Formula & Symmetry & Method & Result \\
\hline
Ba2LaMoO6 & P21/c, #14 & r2SCAN+U & average Ba Bader charge 1.58 e; average La Bader charge 2.08 e; average Mo Bader charge 2.67 e; average O Bader charge -1.32 e \\
KZnAsCl6 & P312, #149 & r2SCAN+rVV10 shifted to the HSE06 gap & refractive index extrapolated to infinite wavelength 1.94; ε_∞ 3.75; index of refraction at 589 nm 2.01; long-wavelength refractive-index anisotropy 0.044; birefringence value (Δn) at λ = 589 nm 0.053; V-number 18 \\
TaNi4P2 & P42/mnm & r2SCAN & 5d-projected local density of states at the Fermi level per eV per tantalum atom 1.02; 3d-projected local density of states at the Fermi level per eV per nickel atom 0.67; 3p-projected local density of states at the Fermi level per eV per phosphorus atom 0.17 \\
Ir4Zn2GaGe & P4/mmm, #123 & r2SCAN & real part ε_1 of the complex permittivity for 633 nm light 3.1; optical dielectric constant (imaginary part, 633 nm) 17 \\
PbZr2O2 & I4/mmm, #139 & r2SCAN & 6s-projected local density of states at the Fermi level per eV per lead atom 0.013; 6p-projected local density of states at the Fermi level per eV per lead atom 0.39; 4d-projected local density of states at the Fermi level per eV per zirconium atom 0.89; 2p-projected local density of states at the Fermi level per eV per oxygen atom 0.052 \\
ordered Mg0.5Cd0.5 & Pmma, #51 & r2SCAN & shear modulus of elasticity 27.5 GPa; Young's modulus 70.0 GPa; Poisson ratio 0.27; crystallographic density D_x 5.44 g/cm3; bulk modulus (K) 51.0 GPa; universal anisotropy index (5G_V/G_R + K_V/K_R − 6) 0.04 \\
C32H28CuN4O8 & P-1, #2 & r2SCAN+rVV10 & H–C nearest-neighbor distance 1.07 angstrom; C–O nearest-neighbor distance 1.21 angstrom; NN C–C separation 1.35 angstrom; N–C nearest-neighbor distance 1.37 angstrom; N–Cu nearest-neighbor distance 2.00 angstrom \\
AuAsTeO6 & P-31c, #163 & r2SCAN & tellurium 5s occupation number per atom 0.8; occupied Te 5s band center relative to the Fermi level -11.87 eV; tellurium 5p occupation number per atom 1.3; occupied Te 5p band center relative to the Fermi level -7.44 eV; oxygen 2p occupation number per atom 4.8; occupied O 2p band center relative to the Fermi level -4.70 eV \\
Pd12Pt3Au & P4/mmm, #123 & r2SCAN & E_f -0.03 eV atom⁻¹ \\
Li3PaSn2S6 & C2/m, #12 & r2SCAN & electron effective mass m* 33.00 mₑ \\
Ba2MgAg2 & P4/mbm, #127 & r2SCAN & E_f -0.20 eV atom⁻¹ \\
Hf2Ti4In3N3 & C2/c, #15 & r2SCAN & E_f -1.18 eV atom⁻¹ \\